{"formula": "SnPbCl4", "sg": "Pmn2_1, No. 31", "xc": "r2SCAN+rVV10", "remark": "doubtful", "harmonic mean of the directional hole effective masses [m0]": 2.399}
{"formula": "HfSSe", "sg": "P2_1/m, No. 11", "case": "isolated sheet, 1-layer", "xc": "HSE06@PBE", "calculated band gap [eV]": 1.7}
{"formula": "Bi2Te3", "sg": "R-3m", "case": "sheet, 1 layer", "xc": "PBE+D3(BJ)", "avg. NN distance r_NN [Å]": 3.095, "z_max − z_min of the atomic positions [Å]": 7.584, "lattice constant a [Å]": 4.350}
{"formula": "(100) CuLaSbO surface", "sg": "P4/nmm, No. 129", "case": "slab thickness = 4.1 Å", "xc": "PBE", "surface energy γ [J/m²]": 0.6}
{"formula": "beryllium telluride (BeTe)", "sg": "F-43m, No. 216", "case": "(110) slab, slab thickness = 5.9 Å", "xc": "revPBE", "surface energy γ [J/m²]": 0.4}
{"formula": "(100) PbZnCu2S4 surface", "sg": "I-4, No. 82", "case": "slab thickness = 13.9 Å", "xc": "revPBE+D3(BJ)", "work function φ [eV]": 5.3}
{"formula": "(11-20) GaIn2As3 surface", "sg": "P3m1, No. 156", "case": "slab thickness = 8.4 Å", "xc": "PET-MAD-S 1.6 (machine-learned potential)", "surface energy γ [J/m²]": 0.6}
{"formula": "(001) FeB-type titanium monosilicide surface", "sg": "Pnma, No. 62", "case": "slab thickness = 10.0 Å", "xc": "PBEsol", "remark": "doubtful: it includes the strain energy of another functional's geometry", "surface energy γ [J/m²]": 2.7}
{"formula": "InPd5As", "sg": "P4/mmm, No. 123", "case": "neutral antisite palladium on the arsenic sublattice, 28-atom supercell", "xc": "PBE", "remark": "doubtful", "near-Fermi-level density of states (DOS, window half-width ≈ 0.4 eV) [states/eV per atom]": 0.469}
{"formula": "(110) cubic boron monophosphide surface", "case": "slab thickness = 11.2 Å", "xc": "PBEsol", "ionization potential [eV]": 5.5}
{"formula": "ZrSnS2Se2", "sg": "P2/m", "case": "sheet, 1 layer", "xc": "r2SCAN+rVV10+SOC", "remark": "doubtful: it includes the strain energy of another functional's geometry", "formation energy from the elements [eV/atom]": -1.0}
{"formula": "ordered GaSe0.5S0.5", "sg": "P-3m1, No. 164", "case": "isolated sheet, 1-layer", "xc": "vdW-DF-C09", "calculated min. direct gap [eV]": 2.434}
{"formula": "(11-20) ordered Mg0.5Zn0.5O surface", "sg": "R3m, No. 160", "case": "slab thickness = 6.5 Å", "xc": "PBE", "surface energy γ [J/m²]": 1.1}
{"formula": "LiBaBi", "sg": "P-62m", "xc": "HSE06@PBE", "calculated band gap [eV]": 1.0}
{"formula": "Ti2ZrPb3O9", "sg": "Pmm2, No. 25", "case": "nitrogen-for-oxygen substitution (site 2 of 6), with 5.56% nitrogen", "xc": "PBEsol", "lattice constant a [Å]": 3.956, "b [Å]": 11.90, "cell length c [Å]": 4.246, "mean dopant–neighbour distance over the 2 closest atoms [Å]": 2.081, "ΔV_atom/V_atom [%]": 0.162}
{"formula": "Sn2AuPd", "case": "thin film exposing the (10-10) face, roughly 15 Å in thickness, outermost Sn sites occupied by In", "xc": "r2SCAN", "remark": "doubtful", "near-Fermi-level density of states (DOS, window half-width ≈ 0.2 eV) [states/eV per atom]": 0.356}
{"formula": "(010) alpha-PbO2-type tin(IV) oxide surface", "case": "slab thickness = 5.8 Å", "xc": "rigid-ion Morse (force field)", "surface energy γ [J/m²]": 1.9}
{"formula": "TiMoS4", "sg": "Cm", "xc": "PET-MAD-S 1.6 (machine-learned potential)", "remark": "doubtful: it includes the strain energy of another functional's geometry", "formation energy from the elements [eV/atom]": -1.1}
{"formula": "(010) NiPdSi2 surface", "sg": "P2_1/m, No. 11", "case": "slab thickness = 8.4 Å", "xc": "r2SCAN", "work function φ [eV]": 4.8}
{"formula": "InGa5N6", "sg": "Pm", "case": "neutral Ga vacancy (site 2 of 5), 24-atom cell", "xc": "r2SCAN+D4", "calculated largest energy gap near the Fermi level [eV]": 0.384, "calculated energy gap between occupied and unoccupied states [eV]": 0.384}
{"formula": "(11-20) Zn2HgMgS4 surface", "sg": "P3m1, No. 156", "case": "slab thickness = 3.9 Å", "xc": "PBEsol", "electron affinity (EA) [eV]": 3.7}
{"formula": "AuPt", "sg": "P4/mmm, No. 123", "xc": "PBEsol", "enthalpy of mixing ΔH_mix with respect to pure Fm-3m platinum and Fm-3m gold [meV per atom]": 79.97}
{"formula": "(11-20) WC-type niobium(III) nitride surface", "case": "slab thickness = 14.8 Å", "xc": "RPBE", "work function φ [eV]": 3.9, "measured": "NbN (phase not stated): work function = 3.92 eV"}
{"formula": "(100) CoW2B2 surface", "sg": "Immm, No. 71", "case": "slab thickness = 7.9 Å", "xc": "PBEsol", "work function φ [eV]": 4.8}